First-principles data

## Langmuir–Hinshelwood step cyclo[CCHCHCHCH](a) + O(a) → cyclo[CCCHCHCH](a) + OH(a) over Ru(101̄1)
RPBE//rev-vdW-DF2 results
remark: not checked against measurements
reaction energy (each species adsorbed separately): 0.52 eV

## SiHOC(CH₃)(CHC(CH₃)(O))* → SiH* + acac* on Mo(321), acac: acetylacetonate
r2SCAN+rVV10//rev-vdW-DF2 results
remark: not checked against measurements
reaction energy (each species adsorbed separately): -0.60 eV